Simulation summary

- Si(100)-2×1 fully covered by H-Si-Si-H dimers, one impact of a neutral 25 eV Xe atom, normal incidence, b = 1.92 Å and 0.14 Å to Si atoms at 1.2 Å and 2.5 Å below the top respectively, Ts = 0 K, depth counted from the highest atom of the host, positive below: r2SCAN molecular dynamics (remark: one trajectory, not a mean) kinetic energy of the impinging particle at a simulation time of 1.3 fs 25.02 eV, kinetic energy of the impinging particle at a simulation time of 11.6 fs 24.96 eV, kinetic energy of the impinging particle at a simulation time of 22.3 fs 24.76 eV, kinetic energy of the impinging particle at a simulation time of 33.1 fs 24.31 eV, kinetic energy of the impinging particle at a simulation time of 44.1 fs 23.06 eV, kinetic energy of the impinging particle at a simulation time of 55.1 fs 19.81 eV
- β-Si₃N₄(0001) with 6.0 NH₂ and 6.0 NH per nm² and a NH₂-for-Cl exchange density of 6.0 nm⁻², one impact of a neutral 50 eV Ar atom, normal incidence at 0 K, aimed 0.1 Å off the highest Si, the path missing an Cl 1.7 Å above the top by 1.00 Å and an Si 0.1 Å below the top by 0.10 Å, z measured downward from the host's highest atom, negative above it: r2SCAN molecular dynamics (remark: one trajectory, not a mean) kinetic energy of the impinging particle at a simulation time of 32.1 fs 18.26 eV, kinetic energy of the impinging particle at a simulation time of 72.7 fs 2.52 eV, kinetic energy of the impinging particle at a simulation time of 125.9 fs 2.94 eV, kinetic energy of the impinging particle at a simulation time of 191.3 fs 3.05 eV, kinetic energy of the impinging particle at a simulation time of 238.8 fs 3.07 eV